Formula  Space group  Theory  Result
monoclinic CaAl2ThO6  P21/m  r²SCAN  heat of formation -3.57 eV/atom
tetragonal FeBe(100)  P4/mmm  r²SCAN  surface formation energy 2.68 J/m²
cubic WS3 (tungsten trisulphide)  Im-3  r²SCAN  total magnetic moment per atom 0.00 μB per atom
orthorhombic Nb12Si11B(120)  Amm2  r²SCAN  surface formation energy 1.76 J/m²